Si(001)-2×1 without spectator adsorbates, band of the scissor of SiH2 bonded to Ge and Si (one mode per cell) at the reacting site before the step SiH2* → SiH* + H* (bridging neighbouring atoms of two dimers in one row (Si and Ge)), slab model with a cell area of 2.4 nm² by r2SCAN+rVV10 (remark: not checked against measurements) => out-of-plane IR intensity per cell 47 km/mol
α-cristobalite SiO2(101) with 4.9 single silanols per nm², band of the rock of CH2 bonded to two C (mixed with the bend of CH bonded to two C and Ir; the higher in wavenumber of 2 such; one mode per cell) at the reacting site after the step O-H* + Ir(MeCp)(chd) → O-Ir(chd)* + MeCpH (chd = 1,3-cyclohexadiene), 1.6 nm² cell by rev-vdW-DF2 (remark: not checked against measurements; the product may have lower forms) => out-of-plane IR intensity per cell 0.4 km/mol